Calculated properties

Compound & System & Method & Remark & Shortest bond from adsorbate Al to surface W [Å] \\
\hline
AlCl3 on the bare tungsten (110) surface & adsorbed without dissociation, 0.88/nm² & vdW-DF2 & at best metastable, as a reacted form is lower in r2SCAN+rVV10 & 2.74 \\